Simulation summary

* W4FeCoB4 [C2/m]: DFT (PBE) density of states within about 0.4 eV of the Fermi level 0.528 states/eV per atom, energy of mixing from W2FeB2 and W2CoB2 in the Immm structure 0.808 meV/atom